First-principles data

Formula, Case, Method, Remark, Adsorption energy E_ads (negative = exothermic) [eV]
Hf(OiPr)4 adsorbed on amorphous SiO2 with 4.1 Si-CH3 per nm², "intact molecule, surface coverage 0.34 nm^-2", r²SCAN+rVV10, "not checked against measurements; one small patch, and a learned potential made the glass; counts from the monomer, though the vapour can be largely dimers; at best metastable, as a reacted form is lower in r2SCAN+rVV10", -0.95